Simulation summary

C12H12FeO6 (P21/c); r2SCAN+rVV10 shifted to the HSE06 gap; refractive index at a wavelength of 589 nm: 1.09
Sr6ZnTc2O12 (C2/m); r2SCAN shifted to the HSE06 gap; refractive index at a wavelength of 589 nm: 1.93
Zr2At3Br3 (P-62m); r2SCAN+rVV10 shifted to the HSE06 gap; refractive index at a wavelength of 589 nm: 1.95
Rb8Br3Cl4 (C2/m); r2SCAN+rVV10 shifted to the HSE06 gap; index of refraction at 589 nm along a principal axis tilted 18° from a: 1.30; index of refraction along b at a wavelength of 589 nm: 1.34; n (λ = 589 nm, E at 27° to c): 1.56
HgCrF6 (P-1); r2SCAN+U shifted to the HSE06 gap; n (λ = 589 nm, E at 32° to c): 1.67; RI at 589 nm (vibration direction 27° from b): 1.79; index of refraction at 589 nm along a principal axis tilted 68° from a: 1.83
LiSr3TcO6 (R-3c); r2SCAN shifted to the HSE06 gap; refractive index at a wavelength of 589 nm: 1.18
V3Sb(PO4)6 (P1); r2SCAN shifted to the HSE06 gap; refractive index at a wavelength of 589 nm: 1.26; α_direct at λ = 589 nm: 28 per μm
KNa(O2)3 (P-1); r2SCAN shifted to the HSE06 gap; refractive index at a wavelength of 589 nm: 1.48; α_direct at λ = 589 nm: 14 per μm